Simulation summary

Within r²SCAN+D3(BJ), a sheet of InGaSe2 [#164] (3 layers) (remark: doubtful) is found to have an electron affinity (EA) of 4.50 eV.
Within PBE, a (11-20) film of Ni2AsI (about 8 Å thick (on the ordered crystal's own axes)) is found to have an a-axis lattice constant of 6.038 Å, a b lattice parameter of 6.466 Å, an average nearest-neighbor distance of 2.406 Å and a thickness d from the bottommost to the topmost atom of 6.306 Å.